r²SCAN+U predicts that PbMoO3 (No. 227) has a formation energy per atom of -1.7 eV atom⁻¹.
r²SCAN+U predicts that Mg10Mn9FeGe10O40 (No. 166) has a D_calc of 4.84 g/cc and an energy above the convex hull of competing phases of 9 meV per atom.
r²SCAN+rVV10 gives ScAlMo2Sb2O12 (No. 65) a net magnetization of 0.0 μ_B/atom.
r2SCAN predicts that Mn2TiTe4 (C2/m) has a formation energy per atom of -0.6 eV atom⁻¹.
r²SCAN+rVV10 gives Mn4SnTe2 (I4/mmm) a volume of 26 Å³/atom.
r²SCAN+U predicts that BaFe2TiO6 (No. 166) has a net magnetization of 0.0 μ_B/atom.
r2SCAN predicts that MgBe7S8 (No. 5) has a volume of 15 Å³/atom.
r2SCAN gives Ta2MoC2 (No. 160) a net magnetization of 0.0 μ_B/atom.
r2SCAN predicts that TcFe2B (No. 63) has a calculated E_gap of 0.0 eV.
r2SCAN predicts that NaAl5P4Te2 (No. 119) has a D_calc of 3.16 g/cc, an energy above the convex hull of competing phases of 43 meV per atom and a cohesive energy (E_coh) of 3.83 eV atom⁻¹.
r²SCAN+rVV10 gives Bi2CoTe5 (No. 1) a formation energy per atom of -0.2 eV atom⁻¹.
PBEsol predicts that the (010) MnFe2B surface (No. 62) has a surface energy of 3.3 J m-2.